formula; symmetry; case; method; remark; result
RuPt₆Pd; P4/mmm; neutral Pt monovacancy (V_Pt) (next to 2 Pd, 8 Pt and 2 Ru), periodic cell with 32 atoms; HSEsol; -; average DOS within approximately ±0.4 eV of the Fermi level 0.925 states/eV per atom
SrHOBr; C2/m; -; r2SCAN+D3(BJ); -; V/N 20.3 A^3/atom
Ag₄TeSe₂S₃; C2/m; -; PET-OMat-S (machine-learned potential); doubtful: the cell and its end members may not have kept one structure; mixing energy relative to Ag₄TeSe₅ and Ag₄TeS₅ in the I4/m structure 5.358 meV atom⁻¹
PdAsO₄; I4₁md; (110) surface plane, film thickness 9.2 Å; r2SCAN; -; "mean nearest-neighbour distance 1.810 Å; z_max − z_min of the slab's atomic positions 8.868 Å; smallest interatomic separation 1.713 Å"
FrNa₂Bi; -; thin film exposing the (010) face, ~8 Å thick, indexed on the ordered crystal's axes; PBEsol; -; "unit-cell parameter a 5.478 Å; length of lattice vector b 7.856 Å; mean nearest-neighbour distance 3.351 Å; thickness t measured between outermost atomic centres 6.597 Å"
Ba₄As₂S; Fd3̄m; -; PET-OMat-S+D3(BJ) (machine-learned potential); -; E_form -1.28 eV/atom
TiCuSb; I4/mmm; (001) surface plane, film thickness 13.4 Å; PBEsol+DMFT; -; theoretical energy band gap 0.00 eV
Ga₇AlN₆P₂; Pm; neutral Ga monovacancy (V_Ga) (site 4 of 5), periodic cell with 32 atoms; r2SCAN+rVV10; doubtful: the moment doesn't fit the electron count, so bands are partly filled on this k-mesh; "M_tot per cell 1.148 μB; maximum site-projected spin moment 0.300 μB"
VTaO₄; I4₁md; neutral Ta monovacancy (v_Ta), periodic cell with 36 atoms; r2SCAN; -; "mean outward relaxation of the nearest neighbours around the defect 0.185 Å; maximum change in position of a host atom 0.331 Å"
CuAsSe₂; Pna2₁; (100) surface plane, film thickness 11.4 Å; PET-OMAD-S (machine-learned potential); -; specific surface energy 0.08 J m⁻²
ScTiPd₆; P4/mmm; Pd-site Ag (Ag_Pd) (next to 8 Pd and 4 Ti), 1/24 substitution; BEEF-vdW; doubtful: it includes the strain energy of another functional's geometry; ΔE_sub 0.54 eV
Ba2Cu2CoO2SeS; Cmmm; -; PBEsol; -; V/N 16.9 A^3/atom
Zr₁₀AlSnSb₄; C2; neutral Zr-on-Sb antisite defect (Zr_Sb), 32-atom supercell, referenced to the pure elements; r2SCAN+SOC; doubtful: it includes the strain energy of another functional's geometry; formation enthalpy 2.98 eV
Hf4Zr2CN5; C2/m; As substituting for N (site 2 of 3), 1 in 15; PBEsol; -; average DOS within approximately ±0.4 eV of the Fermi level 0.292 states/eV per atom
corundum-type gallium oxide; -; Ga-site Zn (Zn_Ga), 1/16 substitution; PET-OMat-S (machine-learned potential); -; ΔE_sub 1.99 eV
Li₂BaSiSSe₃; Cm; -; HSE12s; -; me* 0.39 m_e
InB2As3; Imm2; -; r2SCAN; -; V/N 17.7 A^3/atom
Ti₂Cu₃Al₃; Pmmm; neutral Cu-on-Ti antisite defect (Cu_Ti), periodic cell with 32 atoms; r2SCAN-L; -; average DOS within approximately ±0.4 eV of the Fermi level 0.666 states/eV per atom
Mg₄Pd₃; R3̄; Pd-site Ag (Ag_Pd), 1/12 substitution; r2SCAN; -; ΔE_sub 1.02 eV
Sc₃Rh₄Zn; R3̄m; -; PBEsol; -; bulk elastic modulus 162 GPa
Sn₂Ge₃S₂Se₃; Cm; Ge-site Li (Li_Ge) (site 1 of 3), 1/9 substitution; vdW-DF-C09; doubtful: it includes the strain energy of another functional's geometry; ΔE_sub -1.63 eV
Cd₈S₆TeSe; Pm; -; TM; doubtful: it includes the strain energy of another functional's geometry; E_form -0.54 eV/atom
ordered W₀.₂Mo₀.₈Rh; P4/mmm; Rh-site Pd (Pd_Rh) (site 3 of 3), with 20% palladium; optPBE-vdW; -; average DOS within approximately ±0.4 eV of the Fermi level 0.744 states/eV per atom
Ni3AuInBi; P3m1; -; AM05; -; average DOS within approximately ±0.2 eV of the Fermi level 0.471 states/eV per atom